Calculated properties

compound & symmetry & system & functional & remark & result \\
\hline
MgCoB & P4/nmm & - & PBEsol+DMFT & - & maximum dynamically screened moment of a d shell in the paramagnetic state 0.057 μ_B; max. instantaneous d moment 1.362 μ_B; quasiparticle mass enhancement 1/Z 1.150 \\
AgNi2Ga & P4/mmm & - & DFT (r2SCAN) & - & DOS within ~0.2 eV of EF 0.315 states/eV per atom \\
Pb6HgSe3Te4 & R3m & - & DFT (r2SCAN) & - & calculated minimum direct band gap 0.824 eV \\
CsRbAu2O4 & Amm2 & at 1 GPa & DFT-PBEsol & - & lowest optical phonon frequency at Γ (imaginary shown as negative) 57.80 1/cm \\
Cd2GeS4 & I-4 & - & DFT (r2SCAN) & - & atomic volume 23.9 Å^3/atom \\
W3Ta8Mo & Immm & - & rev-vdW-DF2 & doubtful: it includes the strain energy of another functional's geometry & WMo3–WTa3 mixing energy (Fm-3m endmembers as reference) -45.92 meV/atom \\
Rb2BiSbO4 & C2 & +3% uniaxial strain along [100] & r2SCAN+SOC & - & strain energy 1.890 meV/atom; applied uniaxial stress (σ > 0 for tension) 0.950 GPa \\
PbAg2Se2 & I4/mmm & - & PET-OMat-S (machine-learned potential) & - & GH 12.17 GPa; E_VRH 33.90 GPa; elastic stiffness constant C11 81.21 GPa; elastic stiffness constant C12 44.30 GPa; elastic stiffness constant C13 33.02 GPa; elastic stiffness constant C33 91.39 GPa \\
KTlZn2F6 & Fm-3m & - & DFT-PBEsol & - & static relative permittivity 15.2 \\
MgAs2O6 & P-31m & -0.8% uniaxial strain along [11-20] & DD-r2SCANH & - & calculated band-gap energy 7.18 eV \\
HfPd2Al & P63/mmc & - & DFT-PBEsol & - & DOS within ~0.2 eV of EF 0.553 states/eV per atom; GH 60.07 GPa; E_VRH 161.1 GPa; elastic stiffness constant C11 257.7 GPa; elastic stiffness constant C12 133.4 GPa; elastic stiffness constant C13 113.8 GPa \\
CdZn3W4O16 & P2 & +2% biaxial strain in the (100) plane & HISS & - & calculated band-gap energy 5.08 eV \\
wurtzite BAs & - & -1.5% uniaxial strain along [0001] & PBEsol on HSE06 bands + spin-orbit coupling & - & electron mobility averaged over all directions at 300 K 603.7 cm²/Vs; electron mobility along the stress direction at 300 K 197.6 cm²/Vs; mean transverse electron mobility (⊥ to the loading axis, 300 K) 806.8 cm²/Vs \\
BaPtSn3 & I4mm & - & hybrid DFT (HSE06) & - & DOS within ~0.4 eV of EF 0.291 states/eV per atom \\
LiHfIrGe & F-43m & +1.5% shear strain between [001] and [110] & BEEF-vdW & - & strain energy 1.092 meV/atom; τ_shear 1.534 GPa \\
Cu2In2SeSTe2 & C2 & - & DFT-PBEsol & - & bulk modulus K 59 GPa \\